{"compound": "GeSe2 glass", "system": "reaction Se-Se + HBr → Se-Br + H-Se of one molecule with one Se-Se bond, at one 2.35 Å bond picked as typical, with the attacked Se bonded to 1 Se and 1 Ge, and the leaving Se to 1 Se and 1 Ge at an angle of 91° to the bond, in the product", "method": "r2SCAN+rVV10", "remark": "a learned potential made the glass", "distance from the attacked Se to the leaving Se [Å]": 2.86, "distance from the attacked Se to the molecule's Br [Å]": 2.44, "distance from the molecule's Br to the transferred H [Å]": 5.44, "distance from the leaving Se to the transferred H [Å]": 1.48}
{"compound": "As2Se3 glass", "system": "reaction Se-Se + H2O → Se-OH + H-Se of one molecule with one Se-Se bond, at one 2.46 Å bond picked for a low transition state, with the attacked Se bonded to 1 As and 1 Se, and the leaving Se to 1 As and 1 Se at an angle of 80° to the bond, with the molecule beside it, before it reacts", "method": "r2SCAN+rVV10", "remark": "a learned potential made the glass", "distance from the attacked Se to the leaving Se [Å]": 2.45, "distance from the attacked Se to the molecule's O [Å]": 5.00, "distance from the molecule's O to the transferred H [Å]": 0.98, "distance from the leaving Se to the transferred H [Å]": 4.07}